Simulation summary

[r2SCAN+rVV10] tetragonal-phase (P4mm) PbTiO3(001) with SrO-terminated SrRuO3(001) top and bottom contacts shorted together, 17 cation planes thick, ending in TiO2, cubic perovskite SrRuO3 strained to fit the film, abrupt single-domain model, planes counted from the interface that the polarization points away from (remark: not checked against measurements): density of states at the Fermi level in cation plane 13 = 4.5e-05 per eV per cation, density of states at the Fermi level in cation plane 14 = 4.5e-05 per eV per cation, density of states at the Fermi level in cation plane 15 = 0.00076 per eV per cation, density of states at the Fermi level in cation plane 16 = 0.0019 per eV per cation, density of states at the Fermi level in cation plane 17 = 0.028 per eV per cation
[r2SCAN+rVV10] RuAl(001)/BaTiO3(001)/RuAl(001) capacitor (P4mm film, Ru-terminated electrodes) under short-circuit boundary conditions, 16 cation planes thick, ending in TiO2 below and BaO above, CsCl-type RuAl strained to fit the film, abrupt single-domain model, polarized toward the top interface, planes counted from the interface that the polarization points away from (remark: not checked against measurements; the electrode is strained by up to 5.9%): density of states at the Fermi level in cation plane 13 = 0.025 per eV per cation, density of states at the Fermi level in cation plane 14 = 0.0023 per eV per cation, density of states at the Fermi level in cation plane 15 = 0.21 per eV per cation, density of states at the Fermi level in cation plane 16 = 0.072 per eV per cation
[r2SCAN+rVV10] tetragonal P4mm PbTiO3(001) slab between two TiN(001) contacts held at the same potential, 17 cation planes thick, ending in PbO, rock-salt TiN strained to fit the film, abrupt single-domain model, planes counted from the interface that the polarization points away from (remark: not checked against measurements; the electrode is strained by up to 8.1%): density of states at the Fermi level in cation plane 13 = 0.0048 per eV per cation, density of states at the Fermi level in cation plane 14 = 0.32 per eV per cation, density of states at the Fermi level in cation plane 15 = 0.033 per eV per cation, density of states at the Fermi level in cation plane 16 = 0.56 per eV per cation, density of states at the Fermi level in cation plane 17 = 0.37 per eV per cation
[r2SCAN+rVV10] tetragonal-phase (P4mm) PbTiO3(001) with VO2-terminated SrVO3(001) top and bottom contacts shorted together, 17 cation planes thick, ending in PbO, cubic perovskite SrVO3 strained to fit the film, abrupt single-domain model, planes counted from the interface that the polarization points away from (remark: not checked against measurements): density of states at the Fermi level in cation plane 13 = 0.0034 per eV per cation, density of states at the Fermi level in cation plane 14 = 0.41 per eV per cation, density of states at the Fermi level in cation plane 15 = 0.0086 per eV per cation, density of states at the Fermi level in cation plane 16 = 0.63 per eV per cation, density of states at the Fermi level in cation plane 17 = 0.034 per eV per cation
[r2SCAN+rVV10] a shorted capacitor of tetragonal (P4mm) PbTiO3 (001) between IrO2-ended SrIrO3(001) electrodes, 17 cation planes thick, ending in PbO, cubic perovskite SrIrO3 strained to fit the film, abrupt single-domain model, planes counted from the interface that the polarization points away from (remark: not checked against measurements): density of states at the Fermi level in cation plane 13 = 6.4e-05 per eV per cation, density of states at the Fermi level in cation plane 14 = 0.0014 per eV per cation, density of states at the Fermi level in cation plane 15 = 0.0043 per eV per cation, density of states at the Fermi level in cation plane 16 = 0.018 per eV per cation, density of states at the Fermi level in cation plane 17 = 0.16 per eV per cation
[r2SCAN+rVV10] CoAl(001)/PbTiO3(001)/CoAl(001) capacitor (P4mm film, Co-terminated electrodes) under short-circuit boundary conditions, monodomain ferroelectric of 17 cation planes with TiO2 terminations, CsCl-type CoAl epitaxially strained to it, atomically sharp interfaces, planes counted from the interface with negative bound polarization charge (remark: not checked against measurements): density of states at the Fermi level in cation plane 13 = 0.054 per eV per cation, density of states at the Fermi level in cation plane 14 = 0.0025 per eV per cation, density of states at the Fermi level in cation plane 15 = 0.29 per eV per cation, density of states at the Fermi level in cation plane 16 = 0.0068 per eV per cation, density of states at the Fermi level in cation plane 17 = 0.20 per eV per cation
[r2SCAN+rVV10] a shorted capacitor of tetragonal (P4mm) KNbO3 (001) between TiC(001) electrodes, 17 cation planes thick, ending in KO, rock-salt TiC strained to fit the film, abrupt single-domain model, planes counted from the interface that the polarization points away from (remark: not checked against measurements; the electrode is strained by up to 8.1%): density of states at the Fermi level in cation plane 13 = 0.0045 per eV per cation, density of states at the Fermi level in cation plane 14 = 0.33 per eV per cation, density of states at the Fermi level in cation plane 15 = 0.0061 per eV per cation, density of states at the Fermi level in cation plane 16 = 0.46 per eV per cation, density of states at the Fermi level in cation plane 17 = 0.0069 per eV per cation
[r2SCAN+rVV10] a shorted capacitor of tetragonal (P4mm) BaTiO3 (001) between RuO2-ended SrRuO3(001) electrodes, 17 cation planes thick, ending in BaO, at -3% biaxial strain, cubic perovskite SrRuO3 strained to fit the film, abrupt single-domain model, planes counted from the interface that the polarization points away from (remark: not checked against measurements): density of states at the Fermi level in cation plane 13 = 2.5e-06 per eV per cation, density of states at the Fermi level in cation plane 14 = 0.00061 per eV per cation, density of states at the Fermi level in cation plane 15 = 0.00041 per eV per cation, density of states at the Fermi level in cation plane 16 = 0.019 per eV per cation, density of states at the Fermi level in cation plane 17 = 0.026 per eV per cation